A Si self-interstitial (Si_i) in quartz (silicon(IV) oxide) (space group P3_221) (q = +3, S = 1/2, approximately C1 symmetry) was studied in HSE06 (remark: this charge is never the stable one), where its spin population summed over all O atoms equals 0.35 electrons and its spin population summed over all Si atoms equals 0.65 electrons.